Simulation summary

With HSE, we obtain for Sn2Rh (Cmce) (+2% strain along the [100] axis, no transverse cell relaxation) a theoretical electronic band gap of 0.0 eV. Experiment gives unstrained Sn2Rh (C16, I4/mcm) a band gap of 0 eV (a metal, no gap). With PET-OMAD-S (machine-learned potential), we obtain for scheelite hafnium germanate (+2.4% (110) biaxial strain) an elastic strain energy of 12.54 meV per atom and an avg. in-plane stress (+ = tension) of 7.970 GPa. Calculations on CH3F2NOS (P-1) with HSE06+BSE yield a binding energy E_bind of the lowest momentum-direct exciton of 3.078 eV, a lowest dipole-allowed exciton energy of 5.319 eV and a refractive index n at 589 nm with electron-hole interaction of 1.606. Calculations on Sn2Cd2Se3Te (C2/m) with GGA-PBEsol yield an incompressibility of 58 GPa. Calculations on tetragonal tungsten bronze Nb5LaK2O15 (P4/mbm) (-3.6% (001) biaxial strain) with AM05 yield a theoretical electronic band gap of 1.9 eV. With r²SCAN+D3(BJ), we obtain for C6H9N3S2 (P2_1) (-1.2% (001) biaxial strain) a distance from S to its farthest first-shell neighbor of 1.675 angstrom and a strain perpendicular to the (001) plane of 0.151 %. With SG4, we obtain for Sn3S5Te (P31m) (remark: doubtful) a direction-averaged hole mass m_h (harmonic mean) of 0.989 m_0. Calculations on Tl2La4O (I4/mmm) with GGA-PBEsol yield a N(E) within ~0.2 eV of E_F of 0.829 states/eV per atom, a Voigt–Reuss–Hill shear modulus of 20.22 GPa, an isotropic Young's modulus in the Voigt–Reuss–Hill (VRH) scheme of 54.42 GPa, an elastic modulus C11 of 111.6 GPa, an elastic modulus C12 of 39.96 GPa and an elastic modulus C13 of 42.67 GPa.